DFT results

- Zr5MoN6 in No. 12: DFT-r2SCAN bulk modulus 270 GPa
- TbAuAl in Pnma: DFT-r2SCAN permittivity at 633 nm (ε1) -4.2, permittivity at 633 nm (ε2) 16